Computed values

[HSE06] monoclinic HfO2, point defect Re_{Hf}, spin state with total moment 0 μB for defect charge +3 and 1 μB for defect charge +2 (remark: the host also self-traps holes; such energies were too low in their lab check): photon energy of vertical emission on hole capture at charge +2, if radiative = 0.36 eV, vertical photoionization energy for hole emission from charge state +3 = 2.15 eV